Computed values

Crystal	Space group	Theory	Result
In3Mg3Ca3Si3SbAs2	P31m	r2SCANh	volume per atom 25 Å3/atom
Cr2MgN3	P-3m1	r2SCAN meta-GGA	K0 235 GPa